{"compound": "P6_3mc InN with a substitutional S_N concentration of 8.9×10²⁰ cm⁻³ (2.78% of N sites)", "system": "neutral dopants arranged periodically, fixed undoped r2SCAN cell, without spin-orbit interaction", "method": "TASK on r2SCAN geometries", "remark": "not checked against measurements", "number of conduction-band electrons per donor": 1}
{"compound": "near-surface O out-diffusion in Pt(111)", "system": "θ_O = 14.8 nm⁻² (7 atoms/cell), least-bound atom, IS: lowest minimum at depth 2.15–4.3 Å, FS: lowest subsurface minimum at depth ≤ 2.15 Å, rest of the adlayer still adsorbed", "method": "BEEF-vdW on rescaled rev-vdW-DF2 geometries", "remark": "not checked against measurements; metastable, as a structure with a displaced host atom lies lower; the saddle leads to a state with a displaced host atom; not the effective barrier, as the route passes a lower minimum that would trap the atom", "energy of the saddle point relative to the starting site, without zero-point energy [eV]": 0.48}
{"compound": "bare MgO (100) substrate", "system": "C atom (bonded to 2 F and C) of intact adsorbed hexafluorobutadiene, at a coverage of 0.71/nm²", "method": "PBEsol ΔSCF on r2SCAN+rVV10 geometries", "remark": "not checked against measurements; at best metastable, as a reacted form is lower; less sure, as electrons probably drifted into a level that the hole pulls down", "ΔBE(C 1s) vs. C bonded to 2 F and C in C4F6(g) [eV]": -2.07}
{"compound": "titanium nitride", "space_group": "Fm-3m", "system": "periodically ordered alloy containing 1 Cl_N per 8 N lattice sites, neutral Ti8N7Cl cell of symmetry Fm-3m, in tension along [100], other stresses relaxed", "method": "DFT-r2SCAN", "shortest Ti–Cl bond length at peak stress among bonds present in the unstrained crystal [Å]": 2.32, "max. Ti-Cl interatomic distance at max. stress (zero-strain neighbor list) [Å]": 2.90, "shortest Ti–N bond length at peak stress among bonds present in the unstrained crystal [Å]": 1.91, "max. Ti-N interatomic distance at max. stress (zero-strain neighbor list) [Å]": 2.56}
{"compound": "bare AlN (10-10) substrate", "system": "C atom (bonded to 2 H and C, and to Al of the surface) of intact adsorbed AlEt3, at a coverage of 1.08/nm²", "method": "r2SCAN ΔSCF on r2SCAN+rVV10 geometries", "remark": "not checked against measurements; partly dissociated, with a bond stretched by over 18%; at best metastable, as a reacted form is lower", "ΔBE(C 1s) vs. C bonded to 2 H, C and Al in AlEt3(g) [eV]": -0.12, "C 1s initial-state shift vs. C bonded to 2 H, C and Al in gas-phase AlEt3 [eV]": 1.22, "final-state relaxation contribution to the C 1s XPS shift relative to C bonded to 2 H, C and Al in the gas-phase AlEt3 molecule [eV]": -1.34}
{"compound": "rhombohedral lanthanum aluminate", "space_group": "R-3c", "system": "iron incorporated on the aluminum sublattice (Fe_Al), spin magnetic moments of 4 and 5 μB in charge states +1 and 0, respectively", "method": "DFT-HSE06", "(0/+) defect level above the top of the valence band [eV]": 0.97, "(0/+) defect level below the bottom of the conduction band [eV]": 4.49}
{"compound": "reactant-side complex (gas-phase ligand exchange, Nb(CH3)3F2 + Al(CH3)3 → Nb(CH3)4F + Al(CH3)2F)", "system": "spin singlet", "method": "PW6B95-D3(BJ)//ωB97X-D3(BJ)", "remark": "not checked against measurements", "enthalpy relative to the separated reactants at 298 K [kJ/mol]": -63.3}
{"compound": "(111) surface of iridium with 25% of its fcc hollows occupied by oxygen in a 2×2 superstructure", "system": "C atom (bonded to 3 H and N; C-N 1.36 Å; one of 2 alike) of intact adsorbed HfCp(NMe2)3, at a coverage of 0.98/nm²", "method": "r2SCAN ΔSCF on r2SCAN+rVV10 geometries", "remark": "not checked against measurements", "C 1s CLS (ref.: C bonded to 3 H and N in HfCp(NMe2)3 gas, WF of adsorbate-free surface added) [eV]": -0.32}
{"compound": "the gas-phase reaction AlMe2Et → AlHMe2 + C2H4", "method": "transition-state theory on ωB97M-V//PBE0-D3(BJ)", "remark": "not checked against measurements", "lg(k∞/s⁻¹) at T = 200 °C": -2.7, "lg(k∞/s⁻¹) at T = 300 °C": -0.1, "lg(k∞/s⁻¹) at T = 400 °C": 1.8}
{"compound": "alpha-quartz silica", "space_group": "P3_221", "system": "carbon incorporated on the silicon sublattice neighboring aluminum incorporated on the silicon sublattice (C_Si–Al_Si), most favourable atomic arrangement for each defect charge", "method": "DD-r2SCAN", "remark": "not checked against measurements", "V_rel (q = +1, E_F = VBM) [Å3]": -2.6, "relaxation volume at charge +1, Fermi level at the bottom of the conduction band [Å3]": 18.1}
{"compound": "amorphous Ga-Zn-O with Ga:Zn = 1:1", "system": "Ga atom (bonded to 5 O; to 4 O without the defect; 2.55 Å from the defect) at interstitial H (charge -1; as a hydroxyl; nearest metals Zn at 2.4 Å, Zn at 2.5 Å, Ga at 2.6 Å, Ga at 2.8 Å and Zn at 3.0 Å)", "method": "HSE06 on r2SCAN geometries", "remark": "such values missed their lab check; a learned potential made the glass; metals trap two of the electrons; includes a lasting rearrangement of the glass", "⁷¹Ga C_Q [MHz]": 26.2}
{"compound": "a single Sn adatom on bare α-Al2O3(0001)", "method": "rev-vdW-DF2", "remark": "the same calculation in r2SCAN+rVV10 missed its lab check on barriers", "lowest hopping diffusion barrier [eV]": 0.336}
{"compound": "4H-silicon carbide", "space_group": "P6_3mc", "system": "fluorine interstitial neighboring boron incorporated on the silicon sublattice (F_i–B_Si), 4H polytype, charge -1, spin 1/2, on the quasi-cubic site of Si, about C1 symmetry, nucleus: Si with 4 C at 1.80 to 1.91 Å, 1.8 Å from the atom with the most spin", "method": "DFT-HSE06", "remark": "this charge is never the stable one", "N↑ − N↓ in the atom's Voronoi cell [electrons]": 0.047, "PAW-sphere s spin population of the atom [electrons]": 0.001, "N_p↑ − N_p↓ in the atom's PAW sphere [electrons]": 0.001, "d contribution to the site's PAW-sphere spin magnetisation [electrons]": 0.017}
{"compound": "Ge at the bcc Mo Σ3(110) twist grain boundary", "system": "1 solute atom per 0.84 nm²", "method": "DFT-PBEsol", "remark": "the same calculation in r2SCAN missed its lab check", "min E_seg vs. substitutional solute in bulk Mo (E_seg < 0: segregation favored) [eV]": -0.16}
{"compound": "initially clean α-MoO3(010) surface after adsorption of 5.4 HCl molecules per nm²", "system": "lateral cell area of 1.29 nm²", "method": "HSE06//r2SCAN+rVV10", "remark": "a rebuilt layer, which a real surface needn't reach; the slab may be too thin", "valence band maximum of the slab's upper half relative to vacuum [eV]": -9.06, "conduction band edge of the slab's upper half on the absolute (vacuum) scale [eV]": -6.27}
{"compound": "BN", "space_group": "F-43m", "system": "O on N's site next to S on N's site, charge +1, spin 1/2, about Cs symmetry, nucleus: B with 3 N at 1.53 to 1.54 Å and 1 S at 1.78 Å, 2.66 Å from the atom with the most spin", "method": "DFT-HSE06", "remark": "this charge is never the stable one; in a test radical the isotropic part was over 25% off the all-electron value", "boron-11 hyperfine tensor eigenvalue closest to zero [MHz]": 23.3, "intermediate-magnitude principal value of the ¹¹B hyperfine tensor [MHz]": 24.1, "¹¹B hyperfine tensor eigenvalue of largest magnitude [MHz]": 31.4, "core polarisation term of the ¹¹B isotropic HFCC [MHz]": -1.99}